WMoS2Se2 (space group No. 156), (0001)-plane biaxial strain: +1%, cell clamped out of plane / PBE+D3(BJ) / avg. NN distance r_NN: 2.454 Å / shortest center-to-vertex distance in the S coordination polyhedron: 2.412 Å / maximum first-shell S–neighbour separation r_max: 2.419 Å
iridium dioxide (space group No. 136), (001)-plane biaxial strain: -2.25%, cell clamped out of plane / DFT-PBEsol / avg. NN distance r_NN: 1.924 Å / shortest center-to-vertex distance in the Ir coordination polyhedron: 1.924 Å / maximum first-shell Ir–neighbour separation r_max: 1.971 Å